Within r²SCAN ΔSCF on r²SCAN+rVV10 geometries, a Cl atom (bonded to O of the surface) of reacted Cl2 (split into Cl (on Hf) and Cl (on O)) on bare monoclinic HfO2(001) (coverage 0.95 per nm²) (remark: its lab check passed, but had no case like this; the surface is metastable, as it has a lower form; other products may be lower; less sure, as electrons probably drifted into a level that the hole pulls down) is found to have a Cl 2p3/2 core-level binding energy (CLBE, from the surface's pre-adsorption vacuum level, aligned to one measured peak) of 206.50 eV.
Within r²SCAN+rVV10 with HSE06 band edges, an Ir_{Al} center in ordered Ga₀.₅Al₀.₅Sb (P4̄m2) (an ordered alloy) (remark: spin-orbit coupling matters here, and is left out; less sure for a partly filled d or f shell; a lower state may be missing) is found to have a (0/+) donor level above the valence band of 0.47 eV, a (0/+) donor level below the conduction band of 0.62 eV, a (-/0) acceptor level above the valence band of 0.79 eV and a (-/0) acceptor level below the conduction band of 0.31 eV.
Within r²SCAN+rVV10//rev-vdW-DF2, the conversion of surface-bound CH₃OH to surface-bound CH₂OH and one H adatom on Ru(101̄5) with acac preadsorbed at an areal density of 1.8 nm⁻² (1.69 nm² cell, acac: acetylacetonate) (remark: not checked against measurements) is found to have a reaction energy relative to isolated adsorbed species, without coadsorbate interactions of -0.14 eV.
An Irᵢ center in 4H-carborundum (4H polytype, charge 0, spin 1/2, about C1 symmetry, nucleus: Si with 4 C at 1.77 to 1.89 Å, 1.77 Å from the atom with the most spin) was studied in DD-PBE0 on HSE06 geometries, where its spin density integrated over the atom's Voronoi cell equals 0.029 electrons.
gaseous GaMe(iBu) (name: isobutyl(methyl)gallium) was studied in G0W0@ωB97X-D3(BJ)//ωB97X-D3(BJ) (remark: not checked against measurements), where its binding energy of occupied level 7 counted down from the HOMO, degenerate levels counted once equals 13.0 eV, its binding energy of occupied level 8 counted down from the HOMO, degenerate levels counted once equals 13.7 eV, its binding energy of occupied level 9 counted down from the HOMO, degenerate levels counted once equals 14.9 eV, its binding energy of occupied level 10 counted down from the HOMO, degenerate levels counted once equals 15.8 eV, its binding energy of occupied level 11 counted down from the HOMO, degenerate levels counted once equals 18.5 eV and its binding energy of occupied level 12 counted down from the HOMO, degenerate levels counted once equals 21.5 eV.
an isolated slab with 8 metal-atom layers built from bulk ferroelectric Pca21 Hf₀.₅Zr₀.₅O₂ in the (011) orientation (polar axis c, Hf and Zr in alternate planes, at -3% biaxial strain, with 1 × (OH⁻ added on the positive face and H⁺ added on the negative face) per 35 Å² cell) was studied in HSE06 on r²SCAN+rVV10 geometries (remark: not checked against measurements; it may have no barrier to the lower form; sensitive to the arrangement of H; only metastable), where its vacuum level step across the film (positive-polarization side minus negative-polarization side) equals 1.29 eV.
Within LAK with a full core hole on r²SCAN geometries, the mean spectrum of 8 random O atoms in a-InGaZnO₄ at a low density of 5.24 g/cm³ (defect-free, quenched sample 8, 1 eV broadening, energy scale calibrated to ZnO's measured peak) (remark: not checked against measurements; a learned potential made the glass) is found to have a σ_peak (O K-edge absorption, 1st of 2 peaks) of 0.92 Mb and a cross section at the 2nd of 2 maxima in the O K-edge NEXAFS of 0.79 Mb.
A C atom (in C6H18N3Zr; bonded to 2 H, N and C; one of 2 alike) of the adsorbed product of the step N-Zr(NEtMe)3* + NH3 → N-Zr(NH2)(NEtMe)2* + HNEtMe (earlier: Zr(NEtMe)4 binds at N-H and loses NEtMe as HNEtMe) on β-Si₃N₄(0001) (6.0 NH₂/nm², 6.0 NH/nm²) (coverage 0.67 per nm²) was studied in r²SCAN ΔSCF on r²SCAN+rVV10 geometries (remark: its lab check passed, but had no case like this; the product may have lower forms), where its C 1s core-level binding energy (CLBE, from the surface's pre-adsorption vacuum level, aligned to one measured peak) equals 289.24 eV.
Within DD-PBE0 on HSE06 geometries, La on Al's site next to interstitial O in α-Al2O3 (R-3c) (charge +2, spin 1, about C1 symmetry, nucleus: O with 1 O at 1.32 Å, 1 Al at 1.79 Å and 1 La at 2.52 Å, part of the defect, 3.96 Å from the atom with the most spin) is found to have a ¹⁷O hyperfine coupling (A_xx + A_yy + A_zz)/3 of -24.6 MHz, a ¹⁷O anisotropic HFCC A_aniso (A∥ = A_iso + 2A_aniso) of -49.1 MHz, an electric quadrupole interaction constant eQV_zz/h of O-17 of 15.1 MHz and a spin density integrated over the atom's Voronoi cell of 0.536 electrons.
An ordered monolayer of the carboxylic acid C12H24O3 (R-COOH → RCOO* + H*, R = 11-hydroxyundecyl, H* on a surface anion) on clean (101̄0) facet of GaN (3.04 molecules per nm², 1 per cell) was studied in rev-vdW-DF2 (remark: this kind of calculation missed its lab check), where its film thickness from the topmost atom of the uncoated substrate to the topmost atom of the monolayer, ignoring hydrogen equals 10.6 angstrom.
Within DD-PBE0 on HSE06 geometries, N_{B}–N_{B} in hexagonal boron nitride (at the measured lattice, charge -1, spin 1/2, about C1 symmetry, nucleus: N with 3 N at 1.40 to 1.46 Å, part of the defect, 2.74 Å from the atom with the most spin) (remark: a lower, rearranged state exists) is found to have an isotropic ¹⁴N hfcc of 8.88 MHz, a ¹⁴N anisotropic hyperfine constant b (A∥ = a + 2b) of 0.40 MHz, a ¹⁴N quadrupole coupling constant e²qQ/h of -8.16 MHz and a spin density integrated over the atom's Voronoi cell of 0.006 electrons.
Within r²SCAN on r²SCAN+rVV10 geometries, a surface O atom (bonded to H and Si, and to Al of the adsorbate; donating an H bond to Cl; 0.3 Å above the adsorbate-free surface's top heavy atom) beside intact adsorbed [AlMe2Cl]2 on silanol-terminated SiO₂ (α-cristobalite, (101) face) with 4.9 single ≡Si–OH sites per nm² (coverage 0.61 per nm²) (remark: partly dissociated, with a bond stretched by over 18%) is found to have a Q_Bader of O (ground state) of -1.58 e and a Bader charge of O with the core hole (hole charge included) of -0.94 e.
Within HSE06, V_{Ge}–P_{Ge} in germanium (Ge) (at the measured lattice, charge 0, spin 1/2, about Cs symmetry, nucleus: Ge with 4 Ge at 2.44 to 2.49 Å, 5.86 Å from the atom with the most spin, mean of 2 alike) (remark: probably depends on the cell's size; sensitive to the k-mesh; rough, as it's sensitive to the k-mesh; the isotropic part lacks core polarization) is found to have a germanium-73 hyperfine tensor eigenvalue closest to zero of -7.86 MHz, a ⁷³Ge hyperfine principal value A_2 (ordered by magnitude) of -8.10 MHz and a principal ⁷³Ge HFCC of greatest magnitude of -14.7 MHz.
the loss of one H atom from adsorbed CH₃CH₂CH₂CH₂ to the Ir(100) surface, leaving CH₃CH₂CHCH₂* and H* was studied in harmonic transition-state theory on RPBE//rev-vdW-DF2, where its log10 k_fwd (s⁻¹) at 200 °C equals 10.2, its log10 k_fwd (s⁻¹) at 300 °C equals 10.7, its log10 k_fwd (s⁻¹) at 400 °C equals 11.0 and its lg(k_rev/s⁻¹) at 300 °C, site-normalised, unit coverages equals 6.7.
Within ωB97M-V/SMD//B3LYP-D4 with 12 explicit outer waters, [Ir(C₂H₃N₃)(OH)(H₂O)₄]²⁺ dissolved in water (octahedral, singlet, ligand bound by 1 ring N, protonated at ring N; ligand, in any protonation state: 1,2,4-triazole) is found to have a total charge on the outer waters from IAO population analysis of 0.51 e.
A Cu_{Ga} center in gallium monophosphide (GaP) (charge -1, spin 1/2, about C1 symmetry, nucleus: Ga with 4 P at 2.36 to 2.38 Å, 3.75 Å from the atom with the most spin, mean of 2 alike) was studied in PBEsol on HSE06 geometries (remark: the isotropic part lacks core polarization), where its isotropic hyperfine parameter a(⁶⁹Ga) equals 24.9 MHz and its ⁶⁹Ga anisotropic hyperfine parameter b (A∥ = a + 2b) equals 5.66 MHz.
the gas-phase reaction CH3CH2NH2 → C2H5 + NH2 was studied in a collision-limit estimate on r²SCAN-D4//PBE0-D3(BJ) with Lindemann falloff (remark: not checked against measurements), where its log10 of the upper limit to the rate constant in s⁻¹ at 300 °C in 100 Pa of N₂ equals -10.7.
InP (110) surface, bare before adsorption, with 2.7 × 10¹⁴ Cl atoms/cm² adsorbed (1.47 nm² cell) was studied in RPBE//r²SCAN+rVV10 (remark: a rebuilt layer, which a real surface needn't reach; r2SCAN+rVV10 missed its lab check on level shifts), where its E_vac(modified) − E_vac(unmodified), each relative to the potential deep in the slab equals 1.00 eV.
the reaction Mo(C6H6)* → Mo* + C6H6* on Si-terminated Mo5Si3(110) was studied in optB88-vdW//rev-vdW-DF2 (remark: the same calculation in rev-vdW-DF2 missed its lab check; only an estimate, as no saddle converged; the top lies below the separated reactants or products), where its energy barrier for the surface reaction from the adsorbed initial state equals 2.36 eV.
Within r2SCAN, an O atom (bonded to 2 Ga and 1 Zn; 3.01 Å from the defect) at interstitial H (charge -1; as a hydroxyl; nearest metals Zn at 2.2 Å, Ga at 2.2 Å, In at 2.7 Å, Zn at 2.8 Å and Ga at 3.1 Å) in amorphous InGaZnO_x (In/Ga/Zn molar ratio 1/2/1) (remark: such values missed their lab check; a learned potential made the glass; metals trap two of the electrons, and in HSE06 such forms are almost never as stable as charge +1) is found to have a ¹⁷O QCC (C_Q) of 3.15 MHz and an electric field gradient asymmetry parameter of 0.34.
The mean spectrum of 8 random O atoms in amorphous In-Ga-O with In:Ga = 1:2 (defect-free, quenched sample 5, 1 eV broadening, energy scale calibrated to ZnO's measured peak) was studied in r²SCAN with a full core hole (remark: not checked against measurements; a learned potential made the glass), where its σ_peak (O K-edge absorption, 1st of 2 peaks) equals 1.00 Mb and its cross section at the 2nd of 2 maxima in the O K-edge NEXAFS equals 0.79 Mb.
Sr on La's site in hexagonal La2O3 (P-3m1) (net spin 2 μB at charge +1 and 1 μB at charge 0) was studied in HSE06 (remark: the same atoms are lower as another defect; such values missed their lab check), where its effective phonon energy ħΩ in charge state +1, along the +1/0 configuration coordinate equals 20 meV, its reorganisation energy λ for q = 0, starting at the q = +1 equilibrium geometry equals 1.09 eV, its mean number of phonons emitted (Huang–Rhys factor) on relaxing in charge state 0 from the charge +1 geometry equals 41, its effective phonon energy ħΩ in charge state 0, along the +1/0 configuration coordinate equals 21 meV and its PL FWHM (0 K, electron capture, initial charge +1) equals 0.43 eV.
An O atom (bonded to 3 In at 2.05 to 2.28 Å) in amorphous InGaZnO_x (In/Ga/Zn molar ratio 3/2/1) (defect-free, quenched sample 5) was studied in r²SCAN with semicore states (remark: such values missed their lab check; a learned potential made the glass), where its ¹⁷O QCC (C_Q) equals 4.94 MHz.
AlH(N(CH3)2)2 adsorbed on Al/Ru-terminated RuAl(110) was studied in detailed balance with unit sticking on optB88-vdW//rev-vdW-DF2 (remark: the same calculation in rev-vdW-DF2 missed its lab check on binding energies), where its log10 of the thermal desorption rate constant k_des in s⁻¹ at 200 °C equals -16.7, its log10 of the thermal desorption rate constant k_des in s⁻¹ at 300 °C equals -10.4 and its log10 of the thermal desorption rate constant k_des in s⁻¹ at 400 °C equals -6.0.
Within LAK + Landauer transport, S at the Σ9 (114)[1-10] symmetric tilt grain boundary in fcc Rh (substituting for Rh, 3.26 solute atoms per nm²) (remark: the same calculation in r2SCAN missed its lab check on pure metals' clean boundaries; the solute changed the boundary's structure; may not be converged) is found to have an added area-specific resistance vs. the undoped boundary of 0.141 fΩ m², an areal resistance of 0.540 fΩ m², a mean reflection coefficient for electrons of 56.3 % and a Landauer conductance divided by cross-sectional area of 1.043 ×10¹⁵ S/m².
Within LAK on r²SCAN geometries, an In atom (neighbours O at 2.11, 2.12, 2.13, 2.24, 2.26 and 2.34 Å; nearest metal Zn at 2.94 Å; 2.69 Å from the defect) at interstitial H (charge +1; as a hydroxyl; nearest metals Zn at 2.5 Å, Zn at 2.5 Å, In at 2.7 Å, In at 2.7 Å and In at 2.8 Å) in amorphous In-Zn-O with In:Zn = 5:1 (remark: such values missed their lab check, which had only other elements; a learned potential made the glass) is found to have a C_Q(¹¹⁵In) of -153 MHz and an electric field gradient asymmetry parameter of 0.62.
Within LAK on r²SCAN geometries, a Zn atom (bonded to 4 O; to 5 O without the defect; 2.13 Å from the defect) at interstitial H (charge -1; as a hydroxyl; nearest metals Zn at 2.1 Å, Zn at 2.3 Å, Zn at 2.4 Å, In at 2.5 Å and In at 2.7 Å) in amorphous In-Ga-Zn oxide (In:Ga:Zn = 2:1:3) (remark: such values missed their lab check; a learned potential made the glass; the structure isn't a minimum in HSE06; metals trap two of the electrons, and in HSE06 such forms are almost never as stable as charge +1; includes a lasting rearrangement of the glass) is found to have a QCC C_Q for Zn-67 of -19.4 MHz.
Within r²SCAN ΔSCF on r²SCAN+rVV10 geometries, a C atom (bonded to 3 H and C) of intact adsorbed EtCOOH on bare Co(0001) (coverage 1.19 per nm²) (remark: not checked against measurements; the hole is probably overscreened in this small cell) is found to have a C 1s core-level shift vs. C bonded to 3 H and C in gaseous propanoic acid (adsorbate-free surface work function added) of -0.53 eV and a final-state (screening) part of the C 1s shift (relative to C bonded to 3 H and C in gaseous EtCOOH, after adding the adsorbate-free surface's work function) of -1.85 eV.
Within RPBE on rescaled r²SCAN geometries, HfSi2 (Cmcm) (remark: not checked against measurements) is found to have a ballistic conductance per cross-sectional area of the bulk crystal for [100] transport at 300 K of 0.379 ×10¹⁵ S/m².
Within PBEsol on r²SCAN geometries, the recoil ejection of SiCl from the surface of Si(100)-(2×1), with one Cl on each dimer atom (kick 25° from the outward normal at a random open azimuth to the group SiCl as a whole, which has 3 Si-Si bonds to the surface and whose Si lies 1.94 Å below the highest atom, 1.18 nm² cell at 0 K) (remark: the same calculation in r2SCAN missed its lab check on differences between elements' cohesive energies) is found to have a neutral SiCl removal energy at frozen geometry of 6.16 eV.
Within HSE06 on r²SCAN geometries, diamond (Fd-3m) with 0.781% of the C atoms replaced by Sn (1.4×10²¹ cm⁻³) (periodic array of neutral dopants, at the undoped r2SCAN lattice, no spin-orbit coupling) (remark: not checked against measurements) is found to have a relative conduction band velocity at E_F assuming one electron per dopant (doped over undoped, with the dopant-array band-folding correction) of 0.98, a Bloch character of the unfolded conduction band at the filling level for one electron per dopant atom of 81 %, a Sn character of the conduction band at the Fermi level corresponding to one electron per dopant of 1.6 % and a conduction-band character from the original atom on the dopant site before substitution, at the one-electron-per-dopant Fermi level of 0.8 %.
Within harmonic transition-state theory on rev-vdW-DF2, the reaction CuH* + H* → Cu* + H2* on Al/Cu-terminated η2-CuAl(001) (axes b < c < a) (remark: this method missed its lab check on barriers; the saddle is only one stage's, and another may be higher; DFT didn't follow the whole path) is found to have a lg(k_rev/s⁻¹) at 300 °C, site-normalised, unit coverages of 10.8.